Simulation summary

At the r2SCAN+rVV10 level, W(110) in contact with Sc$_{2}$Si$_{2}$O$_{7}$(111) (remark: this method failed a lab check: a work of adhesion's change between two substrates) shows a W$_{sep}$ of 1.54 J m-2, an interfacial work of adhesion (bounded above by 2γ of the metal) of 1.54 J m-2 and an equilibrium wetting angle θ$_{eq}$ of 127 deg.